Calculated properties

Au2BaCa (P4/mmm, no. 123), (110) surface plane, 8.0 Å film; r2SCAN+D4; work function: 2.54 eV
AlCuPd2 (I4/mmm, no. 139), (100) surface plane, 12.0 Å film; HSE06; work function: 4.52 eV
CrNbRuTa (P4mm, no. 99), (110) surface plane, 4.4 Å film; PBEsol; work function: 4.47 eV
AuGa2Pd2 (P4/mbm, no. 127), (100) surface plane, 10.7 Å film; HSE06; work function: 4.84 eV